Computed values

* the aqueous cleavage of the Si-Ge bond of SiF3-GeH3 (a cluster model of SiGe) by HF, 3 further explicit waters, etchant at 1 mol/L, associative path: ωB97M-V/SMD//B3LYP-D4 (remark: this method missed its lab check; the change with temperature is unreliable; a lower path may exist; ωB97M-V's barriers for Ge and SiGe are far above those from measured etch rates) ΔG‡ at 80 °C (maximum rise in G from the reactants or any prior minimum) 96.4 kJ mol⁻¹, log10 of the pseudo-first-order Eyring rate constant per bond in s⁻¹ at 80 °C and 1 mol/L etchant -1.4
* attack of two HF molecules in water that cleaves the Ta–O bond of TaO(OH)2-OTaO(OH)2 (a molecular model of Ta2O5), via initial addition of the incoming ligand to the metal, 1 M etchant as a preformed complex, 3 added explicit waters: ωB97M-V/SMD//B3LYP-D4 (remark: this method missed its lab check; the change with temperature is unreliable; the metal has fewer neighbors than in many solids, so may react far more easily than its film; the metal may hold too few waters; ωB97M-V's barriers on metals are below measured ones; forms with a further bridge, which can be much lower, were left out) ΔG‡ at 80 °C (maximum rise in G from the reactants or any prior minimum) 75.0 kJ mol⁻¹, decadic logarithm of the Eyring–Polanyi rate per bond in s⁻¹ at 80 °C with the pre-formed etchant complex at 1 mol dm⁻³ 1.8
* the aqueous cleavage of the Si-C bond of SiF3-CH3 (a cluster model of a low-k organosilicate) by HF2⁻, 1 further explicit water, etchant at 1 mol/L, associative path: ωB97M-V/SMD//B3LYP-D4 (remark: this method missed its lab check; the change with temperature is unreliable; B3LYP-D4 and ωB97M-V disagree, so the saddle may be misplaced; with so few waters the separated reactants lie too high, so the etchant seems too reactive) ΔG‡ at 80 °C (maximum rise in G from the reactants or any prior minimum) 131.0 kJ mol⁻¹, log10 of the pseudo-first-order Eyring rate constant per bond in s⁻¹ at 80 °C and 1 mol/L etchant -6.5
* the aqueous cleavage of the Hf-O bond of Hf(OH)3-OSi(OH)3 (a cluster model of a silicate of Hf) by HCl, 3 further explicit waters, etchant at 1 mol/L, its parts already together, a path on which the metal first binds the new group: ωB97M-V/SMD//B3LYP-D4 (remark: this method missed its lab check; the change with temperature is unreliable; rough, as its top isn't a saddle; the metal has fewer neighbors than in many solids, so may react far more easily than its film; the metal may hold too few waters; ωB97M-V's barriers on metals are below measured ones; forms with a further bridge, which can be much lower, were left out) ΔG‡ at 80 °C (maximum rise in G from the reactants or any prior minimum) 77.0 kJ mol⁻¹, decadic logarithm of the Eyring–Polanyi rate per bond in s⁻¹ at 80 °C with the pre-formed etchant complex at 1 mol dm⁻³ 1.5
* aqueous Al-O scission with H2SO4 as the etching species (Al(OH)2(H2O)-OAl(OH)2(H2O) cluster for Al2O3), via initial addition of the incoming ligand to the metal, 1 M etchant as a preformed complex, 3 added explicit waters: ωB97M-V/SMD//B3LYP-D4 (remark: this method missed its lab check; the change with temperature is unreliable; the metal has fewer neighbors than in many solids, so may react far more easily than its film; the metal may hold too few waters; ωB97M-V's barriers on metals are below measured ones; forms with a further bridge, which can be much lower, were left out) ΔG‡ at 80 °C (maximum rise in G from the reactants or any prior minimum) 71.0 kJ mol⁻¹, decadic logarithm of the Eyring–Polanyi rate per bond in s⁻¹ at 80 °C with the pre-formed etchant complex at 1 mol dm⁻³ 2.4, ΔG‡ at 160 °C (maximum rise in G from the reactants or any prior minimum) 74.1 kJ mol⁻¹, decadic logarithm of the Eyring–Polanyi rate per bond in s⁻¹ at 160 °C with the pre-formed etchant complex at 1 mol dm⁻³ 4.0
* H3O⁺-mediated In–As bond hydrolysis in In(OH)2(H2O)–AsH2 (InAs cluster model) in aqueous solution, hydrolysis reaction, 3 additional explicit waters, etchant concentration 1 mol/L: ωB97M-V/SMD//B3LYP-D4 (remark: this method missed its lab check; the change with temperature is unreliable; the metal has fewer neighbors than in many solids, so may react far more easily than its film; the metal may hold too few waters; ωB97M-V's barriers on metals are below measured ones) ΔG‡ at 80 °C (maximum rise in G from the reactants or any prior minimum) 106.4 kJ mol⁻¹, log10 of the pseudo-first-order Eyring rate constant per bond in s⁻¹ at 80 °C and 1 mol/L etchant -2.9, ΔG‡ at 160 °C (maximum rise in G from the reactants or any prior minimum) 107.5 kJ mol⁻¹, log10 of the pseudo-first-order Eyring rate constant per bond in s⁻¹ at 160 °C and 1 mol/L etchant 0.0
* the aqueous cleavage of the Ge-O bond of GeCl2(OH)-OGeH3 (a cluster model of GeO2) by HF, 3 further explicit waters, etchant at 1 mol/L, associative path: ωB97M-V/SMD//B3LYP-D4 (remark: this method missed its lab check; the change with temperature is unreliable; the vibrations don't confirm a saddle) ΔG‡ at 80 °C (maximum rise in G from the reactants or any prior minimum) 51.1 kJ mol⁻¹, log10 of the pseudo-first-order Eyring rate constant per bond in s⁻¹ at 80 °C and 1 mol/L etchant 5.3
* NH3-assisted hydrolysis of the Si–N bond in the silicon nitride cluster model Si(NHSiH3)3-NH2 in aqueous solution, extra explicit waters: 3, etchant: 1 M, mechanism: associative: ωB97M-V/SMD//B3LYP-D4 (remark: this method missed its lab check; the change with temperature is unreliable; ωB97M-V's Si-N barriers are far below those from measured etch rates) ΔG‡ at 80 °C (maximum rise in G from the reactants or any prior minimum) 80.9 kJ mol⁻¹, log10 of the pseudo-first-order Eyring rate constant per bond in s⁻¹ at 80 °C and 1 mol/L etchant 0.9
* Si–O bond cleavage in SiH3-OH by F⁻ in aqueous solution, extra explicit waters: 3, etchant: 1 M, mechanism: associative: ωB97M-V/SMD//B3LYP-D4 (remark: this method missed its lab check; the change with temperature is unreliable; rough, as its top isn't a saddle) ΔG‡ at 80 °C (maximum rise in G from the reactants or any prior minimum) 91.3 kJ mol⁻¹, log10 of the pseudo-first-order Eyring rate constant per bond in s⁻¹ at 80 °C and 1 mol/L etchant -0.6
* aqueous cleavage of the Si-N bond of Si(NH2)3-NHSiH3 (a cluster model of silicon nitride) by HO2⁻ (keeping its O-O bond), extra explicit waters: 3, etchant: 1 M, mechanism: associative: ωB97M-V/SMD//B3LYP-D4 (remark: this method missed its lab check; the change with temperature is unreliable; ωB97M-V's Si-N barriers are far below those from measured etch rates) ΔG‡ at 80 °C (maximum rise in G from the reactants or any prior minimum) 74.8 kJ mol⁻¹, log10 of the pseudo-first-order Eyring rate constant per bond in s⁻¹ at 80 °C and 1 mol/L etchant 1.8
* bond-breaking attack by aqueous H2O2, whose O–O bond stays intact, on the Y–O bond of the Y-silicate model cluster Y(OH)2(H2O)–OSi(OH)3, microsolvated by 3 extra waters, 1 mol/L etchant, metal binds the entering ligand first: ωB97M-V/SMD//B3LYP-D4 (remark: this method missed its lab check; the change with temperature is unreliable; the metal has fewer neighbors than in many solids, so may react far more easily than its film; the metal may hold too few waters; ωB97M-V's barriers on metals are below measured ones; forms with a further bridge, which can be much lower, were left out) Gibbs free energy of activation ΔG‡ at 80 °C for the greatest climb from the reactants or any previously reached minimum (whether or not on the path) 54.8 kJ mol⁻¹, log10 of the pseudo-first-order Eyring rate constant per bond in s⁻¹ at 80 °C and 1 mol/L etchant 4.8
* H3O⁺-mediated Al–As bond hydrolysis in AlCl2(H2O)–AsH2 (AlAs cluster model) in aqueous solution, hydrolysis reaction, 3 additional explicit waters, etchant concentration 1 mol/L: ωB97M-V/SMD//B3LYP-D4 (remark: this method missed its lab check; the change with temperature is unreliable; the metal has fewer neighbors than in many solids, so may react far more easily than its film; the metal may hold too few waters; ωB97M-V's barriers on metals are below measured ones) ΔG‡ at 80 °C (maximum rise in G from the reactants or any prior minimum) 56.7 kJ mol⁻¹, log10 of the pseudo-first-order Eyring rate constant per bond in s⁻¹ at 80 °C and 1 mol/L etchant 4.5, ΔG‡ at 160 °C (maximum rise in G from the reactants or any prior minimum) 73.1 kJ mol⁻¹, log10 of the pseudo-first-order Eyring rate constant per bond in s⁻¹ at 160 °C and 1 mol/L etchant 4.1